| Crystal | Space group | System | Functional | Remark | Result |
|---|---|---|---|---|---|
| In2TlK3I6 | Cm | - | HSE | - | max. Γ phonon freq. (computed cell) 106.0 1/cm; E_mix (ref. KTlI2 and KInI2, both R3m) -0.003 meV per atom |
| Ba4Zn2As3P | Cm | - | r²SCAN | - | max. Γ phonon freq. (computed cell) 246.2 1/cm; E_mix (ref. Ba2ZnAs2 and Ba2ZnP2, both Ibam) 1.507 meV per atom |
| Ir4Zr3HfAs4 | P-43m | - | GGA-PBEsol | - | max. Γ phonon freq. (computed cell) 249.3 1/cm; E_mix (ref. ZrIrAs and HfIrAs, both F-43m) -0.374 meV per atom |
| BaCaSe6 | Amm2 | - | PET-OMat-S+D3(BJ) (machine-learned potential) | - | max. Γ phonon freq. (computed cell) 269.7 1/cm |
| Te2SeSO8 | Cm | - | MACE-MPA-0 (machine-learned potential) | - | max. Γ phonon freq. (computed cell) 843.7 1/cm |
| GeSi3 | P2/m | - | r²SCAN | - | max. Γ phonon freq. (computed cell) 503.2 1/cm |
| SrMg2Sb2 | I4/mmm | - | HSE | - | max. Γ phonon freq. (computed cell) 313.8 1/cm |
| Cu2RbFrTe2 | C2/m | - | r²SCAN | - | max. Γ phonon freq. (computed cell) 168.3 1/cm |
| TiAg2STe2 | Cmc2_1 | - | PET-MAD-S 1.6 (machine-learned potential) | doubtful: the cells may differ in a second way, such as a distortion that only some of them made, so their differences needn't come from the stated change | max. Γ phonon freq. (computed cell) 377.3 1/cm |
| Hg2MgSe3 | Cm | - | r²SCAN | - | max. Γ phonon freq. (computed cell) 282.6 1/cm |
| ZrWSn2Se3S5 | P1 | - | PET-MAD-S 1.6 (machine-learned potential) | doubtful: the cells may differ in a second way, such as a distortion that only some of them made, so their differences needn't come from the stated change | max. Γ phonon freq. (computed cell) 355.0 1/cm |
| rock salt MgS | - | - | r²SCAN | - | max. Γ phonon freq. (computed cell) 239.2 1/cm |
| BaMg2Ag3 | P6/mmm | - | PET-OMat-S (machine-learned potential) | - | max. Γ phonon freq. (computed cell) 249.1 1/cm |
| Al2AsP | P-4m2 | - | GGA-PBEsol | - | max. Γ phonon freq. (computed cell) 413.6 1/cm |
| CoIr5 | P4/mmm | - | PET-OMat-S (machine-learned potential) | - | max. Γ phonon freq. (computed cell) 240.1 1/cm |
| CaBaLi2Sb2 | P-3m1 | - | MACE-MPA-0 (machine-learned potential) | - | max. Γ phonon freq. (computed cell) 352.1 1/cm |
| WC-type ZrSe | P-6m2 | - | r²SCAN | - | max. Γ phonon freq. (computed cell) 246.6 1/cm |
| CuBS2 | I-42d | - | GGA-PBEsol | - | max. Γ phonon freq. (computed cell) 658.1 1/cm |
| W2ScCuO8 | C2/c | - | HSE | - | max. Γ phonon freq. (computed cell) 925.8 1/cm |
| NaLi3Cl3Br | Pm-3m | - | r²SCAN | - | max. Γ phonon freq. (computed cell) 254.9 1/cm; E_mix (ref. Li4Cl3Br and Na4Cl3Br, both Pm-3m) 15.67 meV per atom |
| GaInP2 | C2/m | - | PET-OMAD-S (machine-learned potential) | - | max. Γ phonon freq. (computed cell) 312.4 1/cm |
| Al2MnNb | Imm2 | - | r²SCAN | - | max. Γ phonon freq. (computed cell) 405.0 1/cm |
| In2TeS | P1 | - | rVV10 | - | max. Γ phonon freq. (computed cell) 237.0 1/cm |
| Ca3SrTaNbO9 | P3m1 | - | r²SCAN | - | max. Γ phonon freq. (computed cell) 891.4 1/cm |
| HfCuO3 | R3c | - | SevenNet-l3i5 (machine-learned potential) | - | max. Γ phonon freq. (computed cell) 691.9 1/cm |
| CoNiZr4 | I422 | - | EAM (force field) | - | max. Γ phonon freq. (computed cell) 264.6 1/cm |
| Bi2O2S | Pnnm | at p = 4 GPa | GGA-PBEsol | - | max. Γ phonon freq. (computed cell) 536.5 1/cm |
| Ir3Rb2CsS6 | Cm | - | r²SCAN | - | max. Γ phonon freq. (computed cell) 364.4 1/cm; E_mix (ref. CsIrS2 and RbIrS2, both R3m) 3.735 meV per atom |
| Ga3InNAs3 | Cm | - | r²SCAN | - | max. Γ phonon freq. (computed cell) 516.6 1/cm; E_mix (ref. Ga4NAs3 and In4NAs3, both Cm) 56.39 meV per atom |
| Be4TeS3 | Pm | - | HSE06+D3 | - | max. Γ phonon freq. (computed cell) 658.3 1/cm; E_mix (ref. BeTe and BeS, both R-3m) 48.28 meV per atom |
| BaHOBr | P3m1 | - | GGA-PBEsol | - | max. Γ phonon freq. (computed cell) 3589 1/cm |
| SnCaBa2SeS3 | Pm | - | PET-MAD-S 1.6 (machine-learned potential) | - | max. Γ phonon freq. (computed cell) 225.3 1/cm |